At the DFT-PBEsol level, Ni(Mg)[0] in tetragonal MgNiSi in P4/nmm (supercell of 48 atoms) shows a DOS within ~0.4 eV of E_F of 0.541 states/eV per atom. According to rev-vdW-DF2, SnPtSe4 in P-3m1 has a DOS within ~0.4 eV of E_F of 0.218 states/eV per atom. According to DFT-r2SCAN, Va(C)[0] (site 2 of 2) in monoclinic C6Nb2Ta3V in C2/m (supercell of 36 atoms) has a DOS within ~0.4 eV of E_F of 0.383 states/eV per atom. At the TM level, tetragonal HfN4TiZr2 in I-4m2 shows a DOS within ~0.4 eV of E_F of 0.398 states/eV per atom. According to TM, Au(Pd) in trigonal PdRh2 in P-3m1 (1/9 substitution) has a DOS within ~0.4 eV of E_F of 1.572 states/eV per atom. According to DFT-r2SCAN, Pt(Au) (14-fold site) in monoclinic Au8CaNi4 in C2/m (1/16 substitution) has a DOS within ~0.4 eV of E_F of 0.773 states/eV per atom. According to SOGGA, Zn3GaO4 in I-42m has a DOS within ~0.4 eV of E_F of 0.106 states/eV per atom. At the DFT-HSE06 level, Ga substituting for Zn in La2Ir4ZnGe3 in P-4m2 (1 in 4) shows a DOS within ~0.4 eV of E_F of 0.444 states/eV per atom.